1. SnBa2Te2S2 (P21/m): r2SCAN+rVV10 constant-volume specific heat (Cv, 298 K) 0.234 kJ/(kg K)
2. Zr2MgO5 (Cmcm): DFT-r2SCAN constant-volume specific heat (Cv, 298 K) 0.529 kJ/(kg K)
3. Na6MnCl8 (Fm-3m): r2SCAN+U constant-volume specific heat (Cv, 298 K) 0.748 kJ/(kg K)
4. CuGaO2 (Pna21): DFT-r2SCAN constant-volume specific heat (Cv, 298 K) 0.482 kJ/(kg K)